When CaPd5C3 (space group P-1, triclinic) is calculated with r2SCAN meta-GGA, the density is 8.10 g/cm³, the energy above competing phases is 61 meV/atom, the cohesive energy is 5.24 eV/atom and the states at Fermi level is 0.58 per eV per atom. When MnGa4 (space group Im-3m) is calculated with r2SCAN meta-GGA, the density is 6.42 g/cm³, the energy above competing phases is -36 meV/atom, the cohesive energy is 3.06 eV/atom and the states at Fermi level is 0.22 per eV per atom.